Task: estimate the r2SCAN result for BaAg2ZnF6 (P21/c).
Answer: b-axis electron effective mass 0.48 m0, electron m* at 13° relative to the a axis 0.50 m0 and electron effective mass along a direction 13° from the reciprocal axis c* 0.52 m0

Q: What does r2SCAN+U+rVV10 give for Br6MnTc (P-31m)?
A: The ab-plane effective electron mass is 30 m0 and the c-axis electron effective mass is 2.2 m0.

Q: What does r2SCAN+U give for Ba2BiCoO6 (I4/mmm)?
A: The ab-plane effective electron mass is 0.44 m0 and the c-axis electron effective mass is 0.78 m0.

Q: What does r2SCAN give for Cu2F8KRb (I-4)?
A: The ab-plane effective electron mass is 2.5 m0.

Task: estimate the r2SCAN result for SrTa2O6 (strontium metatantalate) (P-31m).
Answer: ab-plane effective electron mass 2.1 m0 and c-axis electron effective mass 3.3 m0

Task: estimate the r2SCAN+rVV10 result for KLiAg2Cl4 (I222).
Answer: electron effective mass m_e* along the a direction 0.36 m0, b-axis electron effective mass 0.43 m0 and c-axis electron effective mass 0.73 m0

Task: estimate the r2SCAN+rVV10 result for NaGeAs3 (P21/m).
Answer: electron effective mass at 5° from [10−1] 0.099 m0, electron effective mass at 21° from [101] 0.27 m0 and b-axis electron effective mass 1.4 m0

Q: What does r2SCAN+rVV10 give for CsS4SrTa (P21/m)?
A: The b-axis electron effective mass is 0.74 m0, the electron mass 12° off the c-axis is 2.0 m0 and the electron effective mass m* along a direction tilted 12° from the reciprocal axis a* is 4.3 m0.

Q: What does r2SCAN give for K2BiF8 (C2/m)?
A: The electron mass 18° off the c-axis is 32 m0.

Q: What does r2SCAN+U give for Cs2KTiF6 (Immm)?
A: The electron effective mass m_e* along the a direction is 14 m0 and the b-axis electron effective mass is 17 m0.

Q: What does r2SCAN+U give for CrPO4 (P-1)?
A: The b-axis electron effective mass is 3.2 m0 and the electron effective mass m* along a direction tilted 6° from the reciprocal axis a* is 15 m0.

Q: What does r2SCAN+rVV10 give for DyMgRbTe3 (Cmcm)?
A: The electron effective mass m_e* along the a direction is 0.23 m0, the b-axis electron effective mass is 1.1 m0 and the c-axis electron effective mass is 1.1 m0.

Task: estimate the r2SCAN+rVV10 result for HoLa2Na3Se6 (C2/m).
Answer: b-axis electron effective mass 0.56 m0, electron effective mass m* along a direction tilted 10° from the reciprocal axis a* 0.57 m0 and electron mass 10° off the c-axis 0.64 m0

Task: estimate the r2SCAN result for AsGeO6Tl (P312).
Answer: ab-plane effective electron mass 0.20 m0 and c-axis electron effective mass 0.18 m0

Q: What does r2SCAN give for CeGdO2Te (I4mm)?
A: The ab-plane effective electron mass is 2.7 m0 and the c-axis electron effective mass is 18 m0.

Task: estimate the r2SCAN+rVV10 result for Sn2OF2 (C2/m).
Answer: electron effective mass at 13° from [10−1] 0.83 m0, b-axis electron effective mass 1.2 m0 and electron effective mass at 9° from [101] 4.1 m0

Task: estimate the r2SCAN+U+rVV10 result for Br8MnZn2 (C2/m).
Answer: electron effective mass m* along a direction tilted 7° from the reciprocal axis a* 2.8 m0, b-axis electron effective mass 3.6 m0 and electron mass 7° off the c-axis 5.8 m0

Q: What does r2SCAN+rVV10 give for CsMgI3 (cesium magnesium iodide) (P63/mmc)?
A: The ab-plane effective electron mass is 0.56 m0 and the c-axis electron effective mass is 0.50 m0.

Q: What does r2SCAN give for CaF8Li2Pb (I-4)?
A: The ab-plane effective electron mass is 1.3 m0 and the c-axis electron effective mass is 1.1 m0.

Q: What does r2SCAN+rVV10 give for Cs3NaAg2P2 (Pm)?
A: The b-axis electron effective mass is 0.31 m0, the electron effective mass at 13° from [10−1] is 0.56 m0 and the electron effective mass at 11° from [101] is 0.72 m0.

Task: estimate the r2SCAN+rVV10 result for AlCsHg2S4 (I222).
Answer: electron effective mass m_e* along the a direction 0.24 m0, b-axis electron effective mass 0.35 m0 and c-axis electron effective mass 0.50 m0

Q: What does r2SCAN+rVV10 give for Ba3CeCrS6 (R-3c)?
A: The ab-plane effective electron mass is 2.2 m0 and the c-axis electron effective mass is 2.3 m0.

Task: estimate the r2SCAN+rVV10 result for AmBrO5Te2 (I4/mmm).
Answer: ab-plane effective electron mass 6.0 m0

Task: estimate the r2SCAN result for Ac2CuGaO6 (P4/mmm).
Answer: ab-plane effective electron mass 2.5 m0 and c-axis electron effective mass 0.69 m0

Task: estimate the r2SCAN result for CuF6HK (P1).
Answer: electron effective mass at 20° from [110] 9.2 m0, electron effective mass at 16° from [1−11] 16 m0 and electron effective mass at 15° from [1−1−1] 40 m0

Task: estimate the r2SCAN+rVV10 result for Br4EuRb2 (Pbam).
Answer: c-axis electron effective mass 0.34 m0, electron effective mass m_e* along the a direction 0.46 m0 and b-axis electron effective mass 0.50 m0

Task: estimate the r2SCAN+rVV10 result for SrAl2Te4 (Cccm).
Answer: electron effective mass m_e* along the a direction 0.29 m0, c-axis electron effective mass 0.34 m0 and b-axis electron effective mass 0.35 m0

Q: What does r2SCAN+rVV10 give for C8H24La2O20P4 (P-1)?
A: The electron m* at 14° relative to the a axis is 6.5 m0, the effective electron mass at 10° to the b* axis is 11 m0 and the electron mass 10° off the c-axis is 13 m0.

Task: estimate the r2SCAN+rVV10 result for Bi2CeCs3Se6 (C2/m).
Answer: electron m* at 5° relative to the a axis 0.51 m0, b-axis electron effective mass 0.62 m0 and electron effective mass along a direction 5° from the reciprocal axis c* 5.7 m0

Q: What does r2SCAN+U+rVV10 give for AlCrO2Cl2 (Pmm2)?
A: The b-axis electron effective mass is 1.3 m0, the c-axis electron effective mass is 14 m0 and the electron effective mass m_e* along the a direction is 24 m0.

Task: estimate the r2SCAN result for As3H2Mg3NaO12 (C2/c).
Answer: electron effective mass at 25° from [101] 0.43 m0, b-axis electron effective mass 0.44 m0 and electron effective mass at 9° from [10−1] 0.48 m0

Task: estimate the r2SCAN+rVV10 result for KPPdS4 (I4/mcm).
Answer: ab-plane effective electron mass 0.91 m0 and c-axis electron effective mass 0.40 m0